Calculated properties

MS2 predicts that CaMgZn2Al2 in P-3m1 has an electronic density of states near the Fermi level (within about 0.2 eV) of 0.371 states/eV per atom.
rVV10 gives HfSeTe in P3m1 (under 6 GPa) an electronic density of states near the Fermi level (within about 0.2 eV) of 0.274 states/eV per atom.
MS-B86bl predicts that YScAu2Ge2 in P3m1 (remark: doubtful: the average over energy may be far from the value at the Fermi level itself, and can even change the other way) has an electronic density of states near the Fermi level (within about 0.2 eV) of 0.288 states/eV per atom.
AM05 gives TiIrCu in Cmcm (at the lattice parameters of TiCoCu) an electronic density of states near the Fermi level (within about 0.2 eV) of 0.447 states/eV per atom.
HSE06 gives VRh3 in Pm-3m an electronic density of states near the Fermi level (within about 0.2 eV) of 0.393 states/eV per atom and a Fermi-surface average of v_F of 6.317 10⁵ m/s.
r2SCAN-L predicts that TiRu3 in Pm-3m has an electronic density of states near the Fermi level (within about 0.2 eV) of 1.177 states/eV per atom and a Fermi-surface average of v_F of 4.279 10⁵ m/s.
LDA+SOC gives Ni3Al2Si in P4/mmm an electronic density of states near the Fermi level (within about 0.2 eV) of 0.330 states/eV per atom.
rVV10 predicts that In2N in R-3m (at the lattice parameters of Sc2N) has an electronic density of states near the Fermi level (within about 0.2 eV) of 0.283 states/eV per atom.